gaseous SeF2 by PBE0-D3(BJ) => μ 1.94 D, energy of the highest occupied molecular orbital -7.19 eV, theoretical E_LUMO − E_HOMO 4.81 eV, zero-point energy (ZPE) 10.0 kJ/mol, molar entropy under standard conditions of pressure, 298 K 271 J/(mol K), ω of the strongest IR band (harmonic) 688 cm⁻¹
gaseous Sn(SiCl3)Cl3 by PBE0-D3(BJ) => μ 2.38 D, energy of the highest occupied molecular orbital -8.77 eV, theoretical E_LUMO − E_HOMO 6.14 eV, zero-point energy (ZPE) 25.9 kJ/mol, molar entropy under standard conditions of pressure, 298 K 485 J/(mol K), ω of the strongest IR band (harmonic) 613 cm⁻¹